Calculated properties

r2SCAN molecular dynamics gives one impact of a neutral 25 eV Ar atom on initially bare TiN(100), after 2.8 exchanges per nm² of N for 3 Cl (incident along the normal, aimed at a point 0.1 Å from the highest Ti atom, on a line that passes 0.10 Å from Ti at the top and 0.09 Å from N 1.9 Å below the top, slab at 0 K, depths below the host's highest atom, negative above it) (remark: one trajectory, not a mean) a slab KE at t = 174 fs of 10.20 eV and a slab KE at t = 258.2 fs of 7.63 eV.
r2SCAN gives Sc at the coherent Σ3 (112)[1-10] twin STGB of Mo (bcc) (Mo-site substitution, solute areal density 8.22 nm⁻²) (remark: the solute's site lies off the boundary plane; the solute changed the boundary's structure) a nearest-neighbor Sc-Sc distance (shortest) of 2.73 Å, a minimum Sc-Mo distance of 2.79 Å, a Bader charge on the scandium solute of 1.31 e and an extra boundary-normal displacement of the grains compared with the clean boundary (positive = expansion) of 0.20 Å.
r2SCAN+rVV10//rev-vdW-DF2 gives the elementary step SiH3N(CH3)2* → SiH2N(CH3)2* + H* on the Si termination of tetragonal WSi2(112) at 18.5 nm⁻² W precoverage (A = 1.24 nm²) (remark: the same calculation in rev-vdW-DF2 missed its lab check on clean surfaces' barriers; the saddle has no imaginary mode on a rigid slab; the layer is metastable) an apparent activation energy relative to the gas-phase reactant of -4.28 eV.
r2SCAN predicts that the P_i defect in titanium carbide TiC (Fm-3m) (ground-state configuration, P substitutes on the C sublattice and kicks the C atom out, 1 C + 6 Ti nearest neighbours, C atoms displaced from ideal positions) (remark: rough, from a coarse k-mesh) has a relaxation volume ΔV_rel of 16.1 Å³.
RPBE//r2SCAN+rVV10 gives hydroxylated monoclinic ZrO2 (001) surface with 7.5 bridging OH/nm², after uptake of 7.5 HCl/nm² (cell area 1.07 nm²) (remark: a rebuilt layer, which a real surface needn't reach) a shift of the vacuum level from the unmodified surface, relative to the potential deep in the slab of 1.27 eV.
PBEsol ΔSCF on r2SCAN+rVV10 geometries predicts that a surface Ti atom (bonded to H and 10 Ti; 0.2 Å below the adsorbate-free surface's top heavy atom) beside reacted acetylacetone (enol) (split into C5H7O (on Ti), O (on Ti) and H (on Ti)) on bare Ti(0001) (coverage 0.84 per nm²) (remark: its lab check passed, but had no case like this; other products may be lower) has a Ti 2p3/2 core-level binding energy relative to E_F (calibrated against one experimental peak) of 453.54 eV and a XPS chemical shift of Ti 2p3/2 from the substrate component of -0.20 eV.
r2SCAN gives potassium interstitial in amorphous Cu50Zr50 (relaxation started from the biggest holes in the network, averaged over sites) (remark: a learned potential made the glass) a Bader effective charge of K at its stable site, positive for electron loss of 0.50 e, a Bader volume of K at rest of 15.5 Å³, a magnetic moment of K at rest (not at a saddle point) of 0 μB and a minimum interatomic distance to K at its resting site of 2.81 Å.
PW6B95-D3(BJ)//ωB97X-D3(BJ) gives Pt(acac)2(g) + NH2(g) → Pt(CH3C(O)CHC(CH2)O)(acac)(g) + NH3(g) (acac: acetylacetonate) (remark: the same calculation in ωB97M-V missed its lab check on activation energies) an enthalpic barrier at 298 K from infinitely separated reactants along the doublet reaction path of 17.5 kJ/mol.
r2SCAN gives V migration by the interstitial mechanism in Mo3Si (Pm-3n) a net Bader charge of the V atom in the transition state of 0.41 e, a V magnetic moment at the saddle point of 0 μB, a defect relaxation volume in the saddle-point configuration of 20.7 Å³, a shortest V-Mo interatomic distance at the saddle point of 1.99 Å and a shortest V-Si interatomic distance at the saddle point of 2.28 Å.
HSE06 predicts that Y/V co-substituted HfO2 (monoclinic, P21/c) with cation fractions of 6.25% and 6.25%, respectively (unstressed, disorder represented by a single Hf28Y2V2O64 quasirandom cell) has an average clamped static dielectric constant of 19.4, a lowest principal static κ at fixed strain of 14.9, an ε_2^S (static, ε_1^S ≤ ε_2^S ≤ ε_3^S, principal values) of 20.2 and a highest principal component of the static clamped-strain permittivity of 23.0.
HSE06 on r2SCAN geometries gives a Ga atom (neighbours O at 1.86, 1.86, 1.86 and 1.97 Å; nearest metal Ga at 2.83 Å; 3.33 Å from the defect) at an O vacancy (charge +2; the missing O was bonded to 1 Ga and 3 Zn; nearest metals Zn at 1.7 Å, Zn at 2.4 Å, Ga at 2.4 Å, Zn at 3.0 Å and Ga at 3.3 Å) in amorphous In-Ga-Zn oxide (In:Ga:Zn = 1:1:2) (remark: such values missed their lab check; a learned potential made the glass; includes a lasting rearrangement of the glass) a ⁷¹Ga quadrupolar coupling constant C_Q of 39.0 MHz and an asymmetry η_Q of the quadrupole coupling tensor of 0.40.
r2SCAN + defect scattering theory predicts that one added atom of aluminum in RuAl intermetallic (Pm-3m) (having replaced one Ru by kick-out, that Ru pushed off its site) (remark: not checked against measurements; may not be converged with the cell's size; less reliable, as a host atom has left its site; may depend on the cell's size) has a dρ_0/dc (c → 0) of 21.6 μΩ cm per at.%.
HSE06 on r2SCAN geometries gives gallium interstitial in amorphous Y2O3 (charge q = +1, E_F − E_VBM = E_g/2, mean of the per-cell minimum-energy sites) (remark: not checked against measurements; a learned potential made the glass; the glass settled further in some cells) an incorporation energy relative to an isolated Ga atom of -2.68 eV.
r2SCAN gives a Ga atom (bonded to 5 O; to 4 O without the defect; 3.72 Å from the defect) at an O vacancy holding two H (charge 0; as two H on metals; the missing O was bonded to 1 Ga and 3 Zn; nearest metals Zn at 1.6 Å, Ga at 2.0 Å, Zn at 2.2 Å, Zn at 2.3 Å and Ga at 3.3 Å) in amorphous Ga-Zn oxide (Ga:Zn = 1:5) (remark: such values missed their lab check; a learned potential made the glass) a ⁷¹Ga quadrupolar coupling constant C_Q of 8.2 MHz and an asymmetry η_Q of the quadrupole coupling tensor of 0.61.
transition-state theory with Eckart tunneling on ωB97M-V//ωB97X-D3(BJ) gives the protonolysis reaction Al(CH3)(NH2)Cl(g) + NH3(g) → Al(NH2)2Cl(g) + CH4(g) (remark: this method missed its lab check on rates) a log10 of the ratio of reaction rate to collision rate at 100 °C in the high-pressure limit of -9.0, a log10 of the ratio of reaction rate to collision rate at 200 °C in the high-pressure limit of -8.1, a log10 of the ratio of reaction rate to collision rate at 300 °C in the high-pressure limit of -7.4 and a log10 of the ratio of reaction rate to collision rate at 400 °C in the high-pressure limit of -6.9.
transition-state theory with Eckart tunneling on PBE0-D3(BJ)//ωB97X-D3(BJ) predicts that the gas-phase formation of WO(CH3)Cl3 and In(CH3)2Cl from WOCl4 and In(CH3)3 via ligand exchange (remark: not checked against measurements; overstated, as the saddle lies below the reactants) has a log10 rate constant (cm3 molecule-1 s-1, 100 °C, high-P limit) of -14.4, a log10 rate constant (cm3 molecule-1 s-1, 200 °C, high-P limit) of -14.7, a log10 rate constant (cm3 molecule-1 s-1, 300 °C, high-P limit) of -14.9 and a log10 rate constant (cm3 molecule-1 s-1, 400 °C, high-P limit) of -15.0.
LAK on r2SCAN geometries predicts that an O atom (of a hydroxyl; neighbours Ga at 1.92 Å (which has 4 O), In at 2.24 Å (5 O); H at 0.996 Å; 1.0 Å from the defect) at interstitial H (charge -1; as a hydroxyl; nearest metals Ga at 2.6 Å, In at 2.7 Å, Ga at 2.8 Å, Ga at 2.9 Å and Ga at 3.2 Å) in amorphous In-Ga-O with In:Ga = 1:5 (remark: such values missed their lab check; a learned potential made the glass; metals trap two of the electrons, and in HSE06 such forms are almost never as stable as charge +1; includes a lasting rearrangement of the glass) has a NQCC C_Q for ¹⁷O of 6.61 MHz and an asymmetry η_Q of the quadrupole coupling tensor of 0.34.
r2SCAN+rVV10//rev-vdW-DF2 predicts that the reaction Al(acac)* → Al* + acac* on Al-terminated NiAl(100) (acac: acetylacetonate) (remark: the same calculation in rev-vdW-DF2 missed its lab check; DFT didn't follow the whole path) has a reaction barrier measured from the adsorbed reactant of 0.56 eV.
r2SCAN on r2SCAN+rVV10 geometries predicts that one Ne atom in TiSi2O6 in non-crystalline form (remark: not checked against measurements; a learned potential made the glass; in some cells counted from a lower form of the glass) has an overall diffusion barrier along the optimal minimum-energy path (MEP) through the glass, referenced to the lowest-energy site (5-cell median) of 0.53 eV.
r2SCAN predicts that antipolar orthorhombic Pbca ZrO2 with cation fractions of 6.25% zinc and 6.25% molybdenum (unstressed, disorder represented by a single Zr28Zn2Mo2O64 quasirandom cell) (remark: not checked against measurements) has a total energy difference with respect to the polar Pca2_1 polymorph of 1.6 meV per formula unit.
BEEF-vdW on rescaled rev-vdW-DF2 geometries gives the Co/Si-terminated (110) face of CoSi2 with one niobium atom substituted at a top-layer cobalt site (remark: the same calculation in rev-vdW-DF2 missed its lab check on pure metals) a Nb-on-Co substitutional formation energy E_form with chemical potentials from the elemental solids (Co ferromagnetic) of 1.00 eV.
r2SCAN gives a Ga atom (bonded to 4 O at 1.82 to 1.88 Å) (the lower in coupling of 2 such) in amorphous In-Ga-Zn-O (In:Ga:Zn = 2:1:2) (quenched sample no. 5, free of defects) (remark: such values missed their lab check; a learned potential made the glass) a ⁷¹Ga quadrupolar coupling constant C_Q of 15.8 MHz and an asymmetry η_Q of the quadrupole coupling tensor of 0.60.
HSE06 (partly with r2SCAN force constants) + T-matrix and Boltzmann transport gives Nb on Si's site in 4H-SiC (P63mc) (4H polytype, quasi-cubic (k) Si site, neutral, 1 unpaired electron, 1e20 defects/cm³, averaged over directions) (remark: the same calculation in r2SCAN missed its lab check; leaves out scattering by the defect's spin or reorientation; rough, as its electronic state depends on the k-points; the force constants are rough) a k_L (T = 300 K, boundary scattering length 20 nm) of 25.5 W/mK, a k_L (T = 300 K, boundary scattering length 100 nm) of 52.3 W/mK and a k_L (T = 300 K, boundary scattering length 1000 nm) of 77.0 W/mK.
ωB97M-V/SMD//B3LYP-D4 gives the aqueous cleavage of the Sn-O bond of Sn(OH)F2-OSn(OH)3 (a cluster model of SnO2) by HF with H3O⁺ (3 further explicit waters, etchant at 1 mol/L, its parts already together, a path on which the metal first binds the new group) (remark: this method missed its lab check; includes the metal's uptake of water; the metal may hold too few waters; forms with a further bridge, which can be much lower, were left out) a ΔE_el(separated reactants → reactant complex) of -238.6 kJ/mol, a ΔE_el of the intermediate vs. separated reactants (scissile bond intact, new non-aqua ligand on the metal) of -271.5 kJ/mol, an electronic energy of the second transition state (Sn–O bond breaking) with respect to the isolated reactants of -210.1 kJ/mol and an E_elec(PC) rel. to isolated reactants of -244.9 kJ/mol.